Calculated properties

When cubic MgLaAgIn (F-43m) is calculated with DFT (PBEsol), the E<sub>f</sub> is -0.37 eV/atom. We ran HSE06 hybrid DFT on cubic CaZrF<sub>6</sub>(001) surface (Fm-3m) (8.5 Å film) and found that its calculated electronic band gap is 9.10 eV.